DFT results

Compound; Space group; Case; Functional; Remark; Volume per atom [Å3/atom]
Mn3BiI3; Pm; -; DFT-HSE06; "not the ground state; doubtful: it relaxed to a cell whose proportions differ from the given one's by over 8%"; 40
SrRuGa; P4/nmm; -; MACE-MPA-0 (machine-learned potential); -; 25
Ti2TaMo3; Cmmm; -; EAM (force field); -; 16
MgAt2; P42/nmc; -; DFT (LDA); -; 41
Rb2TeF4Br2; I4/mmm; -; HSE12; -; 28
TaRuRhGa; F-43m; -; DFT-PBEsol; -; 15
Y2HfTi3Ir4; C222; -; DFT-HSE06; -; 20
ZrTiHf2O8; Immm; -; DFT-PBEsol; -; 12
Rh2Sn3Pb; Fmm2; external pressure of 3 GPa; DFT-r2SCAN; -; 20
Mn2SnTe4; Cmmm; -; DFT (LDA); not the ground state; 26
CaMg2NSb; P4/mmm; -; DFT-HSE06; -; 19
SnGeTiO6; P312; -; revPBE0; -; 11
MgHgSnPbP4; I-4; -; vdW-DF3-opt1; -; 26
Al6Si5; R-3c; -; DFT-HSE06; -; 19
Sc3Pd2Mg; P4/mmm; -; vdW-DF3-opt1; -; 19
Ba2MgF6; I4/mmm; (001) biaxial strain, ε = +1.5%; DFT-PBEsol; -; 15